First-principles data

Within PBE0-D3(BJ)//ωB97X-D3(BJ), the gas-phase protolysis Cu(Me-amd) + CH3OH → Cu(CH3O) + HMe-amd (HMe-amd: N,N'-dimethylacetamidine, Me-amd: N,N'-dimethylacetamidinate) (remark: the same calculation in ωB97M-V missed its lab check on transition metals' reaction enthalpies) is found to have a ΔH<sub>r</sub>(T = 298 K) of 53.5 kJ/mol.
Within PBEsol (partly with r2SCAN force constants) + T-matrix and Boltzmann transport, sulfur substituting for oxygen in GaInO<sub>4</sub>Zn in R3m (orientational average, 1×10²⁰ cm⁻³ neutral defects on Ga1Zn3-coordinated oxygen sites of the ordered structure) (remark: the same calculation in r2SCAN missed its lab check; the real, disordered material conducts heat much less well) is found to have a κ<sub>lat</sub>(200 K) of 33.7 W/m·K, a κ<sub>lat</sub>(400 K) of 14.6 W/m·K and a κ<sub>lat</sub>(600 K) of 9.32 W/m·K.
N at the (10-12)[1-210] symmetric tilt grain boundary in hcp Ru (1.46 solute atoms per nm²) was studied in DFT (PBEsol) (remark: the same calculation in r2SCAN missed its lab check), where its solute segregation energy from its most stable site in bulk Ru to the most favourable segregation site (negative for exothermic segregation) equals -1.06 eV.
Within r2SCAN meta-GGA, Cl on O's site in a stack of orthorhombic Hf0.5Zr0.5O2 between W(001) electrodes with 6.0 more O per nm² (1.5 Å from the outermost atomic plane of the electrode at interface 1, coordinated by 1 W and 2 Zr, 7.5×10¹³ cm⁻²) (remark: one site in one model; the defect moves or rebonds away from this site) is found to have a defect-to-electrode electron transfer (Bader charge analysis) of 0.44, a nearest-neighbour distance of the Cl atom (Cl–W) of 2.44 Å and an atoms-in-molecules (AIM) net charge on the chlorine atom of -0.72 e.
Within ωB97M-V//ωB97X-D3(BJ), gaseous Si(vinyl)F (name: fluoro(vinyl)silicon) (remark: not checked against measurements) is found to have a vertical IE of 9.07 eV, an adiabatic IP of 8.75 eV, an EA_v of 0.36 eV, an adiabatic electron affinity EA_ad of 0.63 eV and a vertical detachment energy (VDE) of the anion of 0.75 eV.
thermal ALD of Ni2Si on Ni-terminated δ-Ni2Si(100) (axes b < a < c) from Ni(CH2CHCH2)Cp, then SiH2Cl2 (doses: 10 Pa for 2 s then 100 Pa for 10 s, with 5 s purges) was studied in a mean-field microkinetic model on rev-vdW-DF2 (worse than guessing on published processes) (remark: this model missed its lab check; growth from the precursor alone may be false; the precursor already loosens a ligand as it lands; the model has no sink for the precursor's carbon, so any that stays limits growth; some by-products' volatility is assumed; self-limited growth, off the film's composition, with solid C favoured), where its net growth per cycle of nickel at a deposition temperature of 400 °C equals 1.6 atoms/nm² and its net growth per cycle of silicon at a deposition temperature of 400 °C equals 3.3 atoms/nm².
Within r2SCAN on r2SCAN+rVV10 geometries, intact adsorbed SiH(NMe2)3 on bare Si(100), with buckled dimers (p(2×2)) (coverage 0.85 per nm²) (remark: at best metastable, as a reacted form is lower) is found to have an adsorbate-induced vacuum level shift relative to the adsorbate-free surface of -2.20 eV.
Sb on N's site in β-Si3N4 in P63/m (charge -3, spin 1/2, on the N site with 3 Si at a mean 1.74 Å, about C1 symmetry, nucleus: Sb with 3 Si at 2.39 to 2.69 Å, part of the defect and with the most spin) was studied in DD-PBE0 on HSE06 geometries (remark: this charge is never the stable one), where its ¹²¹Sb NQCC equals 363 MHz and its net unpaired spin inside the atomic Voronoi polyhedron equals 0.251 electrons.
the gas-phase dissociative electron attachment e⁻ + Y(SMe)3 → Y(SMe)2⁻ (rearranged) + SMe was studied in r2SCAN-D4//ωB97X-D3(BJ) (remark: not checked against measurements), where its thermochemical threshold E<sub>th</sub>(0 K) equals 2.96 eV.
Within r2SCAN+rVV10, aniline adsorbed on bare monoclinic HfO2(001) (adsorbed without dissociation, 0.95/nm²) (remark: the surface is metastable, as it has a lower form) is found to have an adsorption-induced deformation energy of the surface of 0.26 eV, an adsorbate deformation energy of 0.09 eV, a ΔE<sub>int</sub> of the deformed adsorbate and slab of -2.01 eV and a nonlocal dispersion component of E<sub>ads</sub> of -0.42 eV.
Within HSE06 hybrid DFT, an O vacancy near the amorphous Al<sub>2</sub>O<sub>3</sub>/β-Ga<sub>2</sub>O<sub>3</sub>(-201) interface (a-Al<sub>2</sub>O<sub>3</sub> side, 1.0 Å from interface 2, site with 3 Al nearest neighbors) (remark: one site in one model; this method missed its lab check) is found to have an isotropic 27Al hyperfine parameter at the most spin-polarized atom in charge state +1 of 234.9 MHz.
Ti6 cluster on freestanding monolayer MoS<sub>2</sub> with one in 16 top S atoms missing (minimum-energy configuration found, non-reacted with the surface) was studied in DFT (PBEsol) (remark: the same calculation in r2SCAN+rVV10 missed its lab check; each separated part has a vacancy of its own; rests on an intact structure that is metastable against reacting with the surface; the flat form isn't level), where its energy released per atom when isolated adatoms aggregate into the cluster (positive if exothermic) equals -1.12 eV, its energy to remove one atom from the cluster as an isolated adatom equals -1.04 eV, its E<sub>frag</sub> (4 + 2 atoms, fragments adsorbed) equals 0.01 eV and its E<sub>frag</sub> (3 + 3 atoms, fragments adsorbed) equals 1.03 eV.
polar o-Hf<sub>0.5</sub>Zr<sub>0.5</sub>O<sub>2</sub> with 3.12% of the cations replaced by Sr and 1.56% of the O sites left vacant as compensation ((111) film, +2% biaxial strain, Zr<sub>16</sub>Hf<sub>15</sub>SrO<sub>63</sub> SQS cell, single domain, axis 1 = long axis, axis 3 ∥ P (fluorite reference)) was studied in r2SCAN+rVV10, where its clamped-ion piezoelectric stress constant e33 equals 0.58 C m⁻², its e33^int equals -1.95 C m⁻² and its elastic stiffness coefficient C33, clamped-ion contribution equals 410 GPa.
Within HSE06 + Boltzmann transport with a constant relaxation time, PtSnY in Pnma (r2SCAN cell and atomic positions, with c > a > b) (remark: the same calculation in r2SCAN missed its lab check on Hall coefficients for a constant mean free path; a component's sign depends on the scattering that is assumed; so anisotropic that a polycrystal's value can lie far from the mean) is found to have an ordinary Hall effect (OHE) coefficient in a weak a-axis magnetic field at 295 K (negative for electrons) of 8.49 ×10⁻¹⁰ m³/C, an ordinary Hall coefficient R<sub>0</sub> at 295 K in a weak field parallel to b (negative for electron-like carriers) of 0.470 ×10⁻¹⁰ m³/C, an ordinary Hall coefficient R<sub>0</sub> in the low-field limit (T = 295 K, H ∥ c, negative for electrons) of 4.60 ×10⁻¹⁰ m³/C and a direction-averaged ordinary low-field Hall coefficient R<sub>H</sub> at 295 K (negative for electrons) of 4.52 ×10⁻¹⁰ m³/C.
Within r2SCAN+rVV10, the reaction MoF6 → MoF5* + F* at a full inhibitor layer of ethanol (bound by EtOH + OH* → C2H5O* + H2O; 3.4 per nm²) on amorphous SiO<sub>2</sub> with 4.1 OH/nm² (1.45 nm² periodic slab model) (remark: one patch of a glass that a learned potential made; the slab has a lower form) is found to have a Bader charge on the reacting Si atom in the transition state of 3.35 e, a Bader charge on the reacting O atom in the transition state of -1.56 e, a Bader charge on the reacting Mo atom in the transition state of 3.18 e and a Bader charge on the reacting F atom in the transition state of -0.68 e.
Within r2SCAN meta-GGA, polar o-Hf<sub>0.5</sub>Zr<sub>0.5</sub>O<sub>2</sub> with 6.25% of the cations replaced by La and 1.56% of the O sites left vacant as compensation ((111) film with ε<sub>xx</sub> = ε<sub>yy</sub> = -1% in the film plane, one Hf<sub>15</sub>Zr<sub>15</sub>La<sub>2</sub>O<sub>63</sub> SQS supercell, homogeneous reversal, former spacer layers carrying the polarization afterwards and former polar layers acting as spacers) (remark: not checked against measurements) is found to have an energy barrier for polarization reversal of 53.4 meV per formula unit, an energy difference between the reversed and initial states at fixed dopant positions of 30.5 meV per formula unit and a spontaneous polarization P<sub>s</sub> (half the switched charge along c) of 46.8 μC/cm2.
Within DFT (PBEsol), P21/c HfO<sub>2</sub> with 6.25% of the cations replaced by Be, charge-balanced by O vacancies at 3.12% site concentration (zero external stress, random alloy modelled by one Hf<sub>30</sub>Be<sub>2</sub>O<sub>62</sub> SQS) (remark: not checked against measurements) is found to have an average ion-clamped dielectric constant ε<sub>∞</sub> of 4.76.
the gas-phase reaction SiCl(CH3)3 + SiH3OSiOSiH3 → Si(CH3)3(SiCl(OSiH3)2) (second reactant: a molecular model of a twofold Si, which is a silylene; surface modeled: silica) was studied in ωB97X-D3(BJ), where its Hirshfeld charge on the less positive Si at the reaction site in the product equals 0.30 e and its Hirshfeld charge on the more positive Si at the reaction site in the product equals 0.40 e.
Within transition-state theory on rev-vdW-DF2//r2SCAN+rVV10, MoCl5 adsorbed on a full inhibitor layer of aniline (bound by aniline → C6H6N* + ½ H2; 3.4 per nm²) on bare WC(0001), ending in W (0.88 nm² periodic slab model) (remark: not checked against measurements; each molecule is taken to wait as the bound ion; the adsorbed precursor is ionized, so this holds only at about one per cell; with estimated vibrations) is found to have an Arrhenius desorption activation energy of the intact molecule at 400 °C of 1.88 eV, a log10(k<sub>des</sub>/s⁻¹) for molecular desorption at 250 °C of -1.3, a log10(k<sub>des</sub>/s⁻¹) for molecular desorption at 400 °C of 2.8 and a log10(k<sub>des</sub>/s⁻¹) for molecular desorption at 550 °C of 5.3.
Within DD-PBE0, amorphous indium gallium oxide (In:Ga = 2:1 in atomic ratio) with interstitial hydrogen (per-site values, averaged) (remark: a learned potential made the glass; not checked against measurements) is found to have a lowest single-hop barrier, charge +1, proton hopping to another O of 0.75 eV.
Within r2SCAN+rVV10, GaN in the flat-layer P6_3/mmc-type hexagonal structure (planarity imposed), with Ca on 25% and Hf on 25% of cation sites (zero external stress, random alloy modelled by one Ga<sub>24</sub>Ca<sub>12</sub>Hf<sub>12</sub>N<sub>48</sub> SQS) (remark: not checked against measurements) is found to have an energy above the wurtzite phase of 128.3 meV per formula unit.
Within PBEsol ΔSCF on r2SCAN geometries, an added O atom (bonded to 1 Si at 1.71 Å and 1 Ti at 1.78 Å with an angle of 110°; 2.0 Å into the amorphous SiO2 from the electrode's outer plane) at interstitial O (2.0 Å into the amorphous SiO2 from the electrode's outer plane) in a stack of amorphous SiO2 between TiN(001) electrodes with 1.7 more O per nm² (remark: atoms' shifts narrowly missed their lab check; one small model of the interface; the shift's zero is unsure by a few tenths of an eV) is found to have an O 1s core-level shift relative to the mean binding energy 3 to 5.5 Å from the metal in defect-free amorphous SiO<sub>2</sub> of -2.64 eV, an O 1s core-level shift in the initial-state approximation, referenced to the average over sites 3–5.5 Å from the metal in defect-free a-SiO<sub>2</sub> of -0.89 eV and a screening part of the O 1s XPS chemical shift, measured from the mean line position 3–5.5 Å away from the metal in amorphous SiO<sub>2</sub> with the defect absent of -1.75 eV.
Pca2₁ HfO<sub>2</sub> with Al on 6.25% and Nb on 6.25% of the cation sites (zero external stress, single Hf<sub>28</sub>Al<sub>2</sub>Nb<sub>2</sub>O<sub>64</sub> SQS cell, concerted ferroelectric switching by O migration across the cation layers via Pbcm) was studied in r2SCAN+rVV10 (remark: this method missed its lab check; real films switch at far lower fields), where its homogeneous-switching coercive field from the path's steepest slope, forward equals 16.0 MV/cm and its intrinsic coercive field from max. dE/dP along the path, backward switching equals 16.1 MV/cm.
Within transition-state theory on rev-vdW-DF2//r2SCAN+rVV10 (no better than guessing on published processes), the initial uptake of MoOCl4 with no inhibitor on bare Ta(110) versus amorphous SiO2 with 4.1 OH per nm² (precursor at 10 Pa) (remark: this method missed its lab check on sticking probabilities; first steps on ideal surfaces, not a film's selectivity; one patch of a glass that a learned potential made; the slab has a lower form; this approach missed its lab check on selectivity; uptake on Ta(110) may be too high) is found to have a log10 of the uptake selectivity for Ta(110) over SiO<sub>2</sub> (ratio of rates) at 250 °C of 2.3, a log10 of the uptake selectivity for Ta(110) over SiO<sub>2</sub> (ratio of rates) at 400 °C of 2.9 and a log10 of the uptake selectivity for Ta(110) over SiO<sub>2</sub> (ratio of rates) at 550 °C of 3.2.
Within harmonic transition-state theory on rev-vdW-DF2, CNC(CH3)NC(ads) → CNC(CH2)NC(ads) + H(ads) on CoSi(100) with mixed Co/Si termination (remark: this method missed its lab check on barriers) is found to have a log10 of the forward rate constant in s⁻¹ at 200 °C of 2.8, a log10 of the forward rate constant in s⁻¹ at 300 °C of 4.4, a log10 of the forward rate constant in s⁻¹ at 400 °C of 5.5 and a common logarithm of the rate constant of the back reaction in s⁻¹ per site, at 300 °C and unit coverages of 6.0.
Vacancy-assisted cobalt migration in MoP in P-6m2 (P-site substitutional–vacancy pair, vacancy also on the P site) was studied in PBEsol on r2SCAN geometries (remark: the same calculation in r2SCAN missed its lab check; an upper bound), where its Q at fixed vacancy concentration equals 1.82 eV.
Within harmonic transition-state theory on RPBE//rev-vdW-DF2, the reaction Al(dmap)(CH3)* → Al(CH3)* + dmap* on Al-terminated θ-CuAl2(001) (dmap: 1-dimethylamino-2-propoxide) (remark: the surface itself rearranges) is found to have a log10 of the forward rate constant in s⁻¹ at 200 °C of 2.9, a log10 of the forward rate constant in s⁻¹ at 300 °C of 4.6, a log10 of the forward rate constant in s⁻¹ at 400 °C of 5.8 and a common logarithm of the rate constant of the back reaction in s⁻¹ per site, at 300 °C and unit coverages of 6.8.
Within r2SCAN meta-GGA, an In atom (neighbours O at 2.12, 2.12, 2.18 and 2.30 Å; nearest metal Zn at 3.00 Å; 2.17 Å from the defect) with the most spin in its sphere at an O vacancy (charge +1; the missing O was bonded to 1 In and 3 Zn; nearest metals In at 2.2 Å, Zn at 2.4 Å, Zn at 2.5 Å, Zn at 2.6 Å and Zn at 3.3 Å) in a-In-Zn-O (cation ratio In:Zn = 1:2) (remark: not checked against measurements; a learned potential made the glass; the structure isn't a minimum in HSE06; it may ionize in a larger cell; this method's Ga and In couplings were 30 to 70% too small in two measured radicals; the isotropic part lacks core polarization; this form is never the stable one in HSE06) is found to have an isotropic part of the ¹¹⁵In hyperfine tensor of 3582 MHz, a ¹¹⁵In hyperfine interaction along the principal axis of weakest coupling of 3501 MHz, a ¹¹⁵In HFCC (intermediate-magnitude principal component) of 3505 MHz and a ¹¹⁵In HFCC (largest-magnitude principal component) of 3739 MHz.
Within RPBE on r2SCAN geometries, a recoiling Al atom in Al<sub>2</sub>O<sub>3</sub> (corundum lattice, primary knock-on atom with 6 bonds to O, 190-atom simulation cell at 0 K, initial velocity along [0.57 0.43 -1 -0.31], 3° off the direction of a bond partner, impact parameter 0.1 Å for the O atom 1.9 Å ahead, one run at a recoil energy of 39.1 eV) (remark: not checked against measurements) is found to have a total formation energy of the relaxed residual defects of 10.90 eV.
Within HSE06 on r2SCAN geometries, an In atom (bonded to 5 O at 2.05 to 2.30 Å) in amorphous multicomponent oxide with In, Ga and Zn cations in a mole ratio of 4:1:1 (sample 1, generated by quenching, no defect introduced) (remark: such values missed their lab check, which had only other elements; a learned potential made the glass) is found to have a quadrupole coupling constant C_Q of ¹¹⁵In of 122 MHz.
oxygen interstitial in a-In<sub>2</sub>O<sub>3</sub> (at a site where it relaxes in charge state 0 to a peroxide ion, with O–In bonds of 2.21, 2.45 and 2.57 Å on one O and 2.18 and 2.23 Å on the other) was studied in DD-PBE0 (remark: a learned potential made the glass; not checked against measurements, and a related check on crystals missed; a single hole may be bound too weakly; one site in one model; a lower form of another sort isn't counted), where its (0/−1) charge transition level below the CBM equals 0.07 eV, its (−1/−2) charge transition level below the CBM equals 1.32 eV, its (0/−1) charge transition level above the VBM equals 2.56 eV and its (−1/−2) charge transition level above the VBM equals 1.31 eV.
gaseous Ge(NH2)3 (name: triamidogermanium) was studied in ωB97M-V without VV10//ωB97X-D3(BJ) (remark: not checked against measurements), where its electronic contribution to the mean static polarizability equals 9.92 Å^3.